{"compound": "hexagonal KCrO2", "space_group": "P63/mmc", "system": "(11-20) facet, 6.1 Å film", "method": "PBEsol+DMFT", "remark": "not the ground state", "computed band gap [eV]": 1.62}
{"compound": "rock-salt InN", "space_group": "Fm-3m", "system": "Br substituting for N, 1 in 16", "method": "HSE06", "computed gap between filled and empty levels [eV]": 0.000}
{"compound": "NaMoO2", "space_group": "P-1", "system": "Ta substituting for Mo (site 2 of 2), 1 in 8", "method": "PBEsol+DMFT", "largest lasting moment of a d shell in the paramagnet [μB]": 0.452, "largest instantaneous moment of a d shell [μB]": 1.624}
{"compound": "LaIrGe2Si", "space_group": "I4mm", "system": "neutral Ir-on-La antisite, 25-atom cell, from the pure elements", "method": "r²SCAN+D3(BJ)", "formation energy [eV]": 5.49}
{"compound": "MgCuP", "space_group": "P4/nmm", "system": "(001) surface, 18.3 Å film", "method": "r2SCAN", "ionization energy [eV]": 2.95}
{"compound": "Zr2Ti2N3", "space_group": "C2/m", "system": "(001) surface, 15.3 Å film", "method": "PBEsol", "work function [eV]": 3.54}
{"compound": "Pt5Zn2Al", "space_group": "Pbam", "system": "(100) surface, 5.4 Å film", "method": "HSE06", "remark": "doubtful", "density of states within about 0.2 eV of the Fermi level [states/eV per atom]": 0.283}
{"compound": "trigonal Sn3Ge2Si3", "space_group": "P3m1", "system": "neutral V_Ge defect (next to 4 Si), 32-atom cell, from the pure elements", "method": "PBEsol", "remark": "doubtful: the cell's symmetry or starting geometry may have kept it from a lower structure", "formation energy [eV]": 1.38}
{"compound": "Ba3CaRu2O9", "space_group": "P63/mmc", "system": "neutral Ca interstitial, 30-atom cell", "method": "evGW0@r²SCAN", "remark": "not the ground state; doubtful: a missing or small moment may come from starting with too little spin, or none", "computed widest gap near the Fermi level [eV]": 1.323, "computed gap between filled and empty levels [eV]": 1.323}
{"compound": "ZnTe", "space_group": "F-43m", "system": "W substituting for Zn, 1 in 16", "method": "HSE06", "lattice constant a [Å]": 6.150, "mean distance from the doped site to its 4 nearest neighbours [Å]": 2.646, "change in volume per atom [%]": 0.220}
{"compound": "tetragonal V4Fe5Ga", "space_group": "P4/mmm", "system": "(110) facet, 4.0 Å film", "method": "LDA", "remark": "doubtful", "work function [eV]": 4.61}
{"compound": "monoclinic Ca2YLu3O8", "space_group": "Cm", "method": "HSE06", "remark": "doubtful: it includes the strain energy of another functional's geometry", "energy of mixing from CaLu2O4 and CaY2O4 in the Cmcm structure [meV/atom]": 0.352}
{"compound": "trigonal In7GaTe2Se6", "space_group": "P3m1", "system": "neutral V_In defect (site 6 of 7), 48-atom cell", "method": "HSE06+D3(BJ)", "computed gap between filled and empty levels [eV]": 0.000}
{"compound": "hexagonal Zr4AuGaN2", "space_group": "P-6m2", "system": "neutral Ga_Zr defect (site 1 of 2), 32-atom cell", "method": "PBEsol", "density of states within about 0.4 eV of the Fermi level [states/eV per atom]": 0.483}
{"compound": "Sr2Ag4Zn3In", "space_group": "C222", "system": "Cu substituting for Zn (8-fold site), 1 in 9", "method": "PBEsol", "substitution energy [eV]": 0.46}
{"compound": "rh-In2O3", "system": "Li_In defect, 25% Li", "method": "SCAN", "net spin moment of the cell [μB]": 2, "largest spin moment on one atom [μB]": 0.368}
{"compound": "rhombohedral Na2SiTeO6", "space_group": "R3", "system": "neutral Si_Te defect, 40-atom cell", "method": "PBEsol+D3(BJ)", "computed gap between filled and empty levels [eV]": 0.774}
{"compound": "AuAgIn4", "space_group": "P4/mmm", "system": "Cd substituting for Ag, 1 in 4", "method": "HSE06", "remark": "doubtful", "substitution energy [eV]": 0.23}
{"compound": "trigonal NiSe", "space_group": "P-3m1", "system": "ultrathin sheet, 1 layer", "method": "PET-OMat-S (machine-learned potential)", "remark": "doubtful: it includes the strain energy of another functional's geometry", "formation energy [eV/atom]": -0.25}
{"compound": "trigonal Ba2Sr3Nb4O15", "space_group": "P3m1", "method": "r2SCAN", "formation energy [eV/atom]": -3.25}
{"compound": "tetragonal NaMg2InSe4", "space_group": "I-42m", "system": "(100) facet, 6.2 Å film", "method": "PET-MAD-S 1.6 (machine-learned potential)", "surface energy [J/m2]": 0.63}
{"compound": "orthorhombic Mn2FePt4Ni4", "space_group": "Immm", "method": "r2SCAN", "density [g/cm³]": 13.52, "mean distance to the nearest neighbour [Å]": 2.572, "lattice constant a [Å]": 2.736, "lattice constant b [Å]": 3.530, "lattice constant c [Å]": 30.05, "mean distance from Fe to its 12 nearest neighbours [Å]": 2.690}
{"compound": "tetragonal Ni7Al", "space_group": "I4/mmm", "system": "(100) facet, 8.7 Å film", "method": "HSE06", "computed band gap [eV]": 0.00}
{"compound": "orthorhombic MgPb2S3", "space_group": "Immm", "system": "(100) facet, 7.9 Å film", "method": "r2SCAN", "electron affinity [eV]": 2.84}
{"compound": "tetragonal Hf2Pd9Sn", "space_group": "P4/mmm", "system": "Au_Pd defect (site 1 of 4), 1 in 18", "method": "PBEsol", "density of states within about 0.4 eV of the Fermi level [states/eV per atom]": 0.236}
{"compound": "La2ScPdO6", "space_group": "C2/m", "system": "neutral O vacancy (3-fold site), 30-atom cell", "method": "r2SCAN", "mean outward shift of the defect site's first shell of neighbours [Å]": -0.025, "largest shift of a host atom [Å]": 0.468}
{"compound": "PtTeCl2", "system": "neutral Te_Pt defect in a sheet, 32-atom cell", "method": "r²SCAN+D3(BJ)-ATM", "ionization energy [eV]": 6.97}
{"compound": "Ti3Mo3Al2", "space_group": "R32", "method": "r2SCAN", "volume [Å³/atom]": 15.7}
{"compound": "In5Bi2Te", "space_group": "Fmm2", "system": "neutral Bi vacancy, 32-atom cell, from the pure elements", "method": "SevenNet-0 (machine-learned potential)", "formation energy [eV]": 0.41}
{"compound": "MnFe2Pd2Ni7", "space_group": "P-4m2", "method": "PBEsol", "density of states within about 0.4 eV of the Fermi level [states/eV per atom]": 0.828, "spin polarisation near the Fermi level [%]": -35.99, "largest spin moment on one atom [μB]": 3.455}
{"compound": "MnV2ZrO6", "space_group": "R3", "method": "AM05", "largest spin moment on one atom [μB]": 4.370}
{"compound": "cubic AgCr4AlS8", "space_group": "F-43m", "system": "neutral Ag_i defect, 28-atom cell, from the pure elements", "method": "PBEsol", "remark": "not the ground state", "formation energy [eV]": 2.26}